Calculated properties

Task: estimate the r2SCAN result for TiAl28 [I-43m].
Answer: plasma frequency 4.90 eV, rms Fermi velocity 5.56 ×10⁵ m/s and resistivity times mean free path 12.6 ×10⁻¹⁶ Ω m²

Task: estimate the r2SCAN result for MgAu2 [C2/m].
Answer: mean interband ε2 from 800 to 2500 nm 34

Task: estimate the r2SCAN result for MnGaAl3 [Imma].
Answer: elastic constant (C11) 178 GPa, elastic constant (C12) 42.0 GPa, elastic constant (C13) 16.1 GPa, elastic constant (C22) 195 GPa, elastic constant (C23) 37.0 GPa and elastic constant (C33) 200 GPa

Task: estimate the r2SCAN result for alpha-barium dichromate.
Answer: gap slope with pressure 16.9 meV/GPa, calculated gap slope with log volume -0.47 eV, calculated least direct gap slope with log volume -0.49 eV and hydrostatic bulk modulus 27.6 GPa

Task: estimate the r2SCAN result for Ta2Rh3Pd3 [Pmmm].
Answer: states at the Fermi level per eV per atom of its element (Ta 5d) 0.16, states at the Fermi level per eV per atom of its element (Rh 4d) 0.63 and states at the Fermi level per eV per atom of its element (Pd 4d) 0.39

Q: What does r2SCAN give for ZrRh4Zn2Si [P4/mmm]?
A: The electrons per atom (filled shells, Si 3p) is 2.9 and the band centre from the Fermi level (filled shells, Si 3p) is -4.80 eV.

Q: What does r2SCAN give for FeRh2Pt5 [Fmmm]?
A: The shear modulus is 95.5 GPa, the Young's modulus is 254 GPa, the Poisson ratio is 0.33, the density is 17.5 g/cm³, the hydrostatic bulk modulus is 245 GPa and the universal anisotropy index is 0.58.

Task: estimate the r2SCAN result for Sc2Co3Ir [R-3m].
Answer: magnetisation 0.54 T and spin polarisation at Fermi level -61 %